{"formula": "Mg4S3O5", "sg": "R3", "xc": "DFT (r2SCAN)", "remark": "doubtful", "mean electron effective mass [m_e]": 1.32}